Ni3MgLi2H9 in No. 164 by DFT (r2SCAN) => volume per atom 6.8 Å^3/atom
LuLaO3 in No. 221 by PBEsol+D3(BJ) => volume per atom 14.5 Å^3/atom
AlIr2Ca2 in No. 71 by PET-OMAD-S (machine-learned potential) => volume per atom 20.0 Å^3/atom
AgK5O2Se in No. 123 by DFT (r2SCAN) => volume per atom 28.3 Å^3/atom
Sc2HfNiCu2Al3 in Amm2, +3.6% biaxial strain in the (001) plane by PET-OMat-S (machine-learned potential) => volume per atom 17.0 Å^3/atom
Au3W in No. 59 by DFT (PBEsol) => volume per atom 16.5 Å^3/atom
Co2RuMgC in No. 123, (001)-plane biaxial strain: -1.5% by SevenNet-0 (machine-learned potential) => volume per atom 11.4 Å^3/atom
SnIn2ZnN4 in No. 6 by DFT (PBEsol) => volume per atom 14.5 Å^3/atom